{"formula": "Ta5W3", "sg": "P4/mmm", "case": "-2.4% uniaxial strain along [001], other dimensions held", "xc": "DFT-PBEsol", "calculated band gap [eV]": 0.0}